At the r2SCAN level, Sr2MgRh2 [P4/mbm] shows a Bader volume averaged over Sr sites of 19.6 Å^3, a Bader volume averaged over Mg sites of 12.2 Å^3 and a Bader volume averaged over Rh sites of 34.3 Å^3.